Computed values

crystal	case	method	remark	average QTAIM charge of the Si atoms directly bonded to it before the impulse [e]
H-terminated Si(110) (one H per surface Si) after addition of 3.2 HF per nm²	recoil ejection of H from the surface, kick along the outward normal to the H atom, which has 1 H-Si bond to the surface and lies 0.03 Å below the highest atom, 1.25 nm² cell at 0 K	r²SCAN	Bader's method divides the host's own bonds unreliably	2.02